Computed values

Formula; System; Functional; Remark; Result
MgZnO2 (Pmc21) with 12.5% of the Mg sites occupied by Mo (2.6×10²¹ cm⁻³); ordered alloy, periodic array of neutral dopants, at the undoped r2SCAN lattice, site symmetry 1, no spin-orbit coupling; r2SCAN; "not checked against measurements; the host is distorted throughout the cell; another form is close in energy, and other methods may prefer it"; "total magnetization per dopant atom 2 μB; μ(Mo) 1.61 μB; magnetization on the sites adjacent to Mo 0.16 μB"
bare tetragonal SrTiO3(001), TiO2-ended; ordered monolayer of the carboxylic acid C5H10O2 (R-COOH → RCOO* + H*, R = butyl, H* on a surface anion), 4.95 × 10¹⁴ molecules/cm², 3 per cell; optB88-vdW on rev-vdW-DF2 geometries; not checked against measurements; energy change per molecule on reaction of the gas with the uncoated surface (negative if energy is released) -2.23 eV
gaseous Pb(C14H23)2 (C14H23 has SMILES CC(C)c1cc(C(C)C)c(C(C)C)[cH-]1); from the crystal with space group P-1, 1 formula unit per primitive cell; rev-vdW-DF2; -; "dipole moment μ 0.10 D; lowest harmonic vibrational wavenumber 11 cm-1; average Pb-C bond distance 2.782 Å"
an O vacancy in amorphous In-Al-Zn oxide (In:Al:Zn = 3:1:2); mean over 6 sites with 3 In + 1 Zn around the O site; HSE06; "a learned potential made the glass; not checked against measurements; the RPA puts such levels lower in energy; some of its traps are shallow in r2SCAN, and may ionise in a larger cell"; "(+2/0) defect level below the bottom of the conduction band -0.15 eV; depth of the ε(+2/0) transition level below the CBM, after any downhill hop at each charge -0.30 eV"